DFT results

Dy4Se7 in P-4m2
functional: DFT (r2SCAN)
volume: 23.9 Å³ per atom

Ba2 Ir1 O4 in #139
functional: DFT (r2SCAN)
shear modulus: 55 GPa
Young's modulus: 143 GPa

BiSb7Te12 in C2/m, Co on Sb's site
functional: the study of a defect (r2SCAN+rVV10, against HSE06's band edges)
defect's formation energy in mid-gap, under the growth that favours it: 0.75 eV

TiTe5 in Cmcm, (021) surface
functional: r2SCAN+D4
work function: 4.60 eV

Li1 Sb1 Yb1 in #62
functional: r2SCAN+rVV10
energy of formation: -1.06 eV per atom

Cu2 Pt1 Sc1 in #139
functional: DFT (r2SCAN)
density: 10.57 g/cm³
energy above competing phases: 40 meV/atom
cohesive energy: 4.99 eV/atom
states at Fermi level: 0.40 per eV per atom

BaNb2O6 in Pbam
functional: hybrid DFT (HSE06)
net moment: 0.00 μB per atom

Al1 C2 Cr4 Ga1 in #187
functional: DFT (r2SCAN)
largest atomic moment: 1.42 μB
magnetisation: 0.00 T
size of the spin polarisation at Fermi level: 0.00 %
lead of parallel spins over the best other order: -74 meV per magnetic atom